Computed values

DFT (PBE) predicts that AlB$_3$O$_6$ in C2/c, no. 15 has a density of 2.06 g/cm^3, an energy above the lowest-energy combination of other phases of 19 meV atom⁻¹ and a cohesive energy of 6.61 eV atom⁻¹.
Experimentally, GaTe (C2/m) has a density of 5.44 g/cm³ (monoclinic). r²SCAN+D4 predicts that monoclinic GaTe in C2/m, no. 12 has a density of 5.33 g/cm^3 and an energy above the lowest-energy combination of other phases of -89 meV atom⁻¹.
As measured, Fe5Si3 (hexagonal, P63/mcm) has a density of 6.55 g/cm³. r2SCAN meta-GGA predicts that Fe$_5$Si$_3$ in R$\bar{3}$m, no. 166 has a density of 7.24 g/cm^3, an energy above the lowest-energy combination of other phases of 10 meV atom⁻¹, a cohesive energy of 4.90 eV atom⁻¹ and a D(E$_F$) of 0.15 per eV per atom.
DFT (PBE) predicts that LaHTe in P$\bar{6}$m2, no. 187 has a density of 6.44 g/cm^3 and a cohesive energy of 4.25 eV atom⁻¹.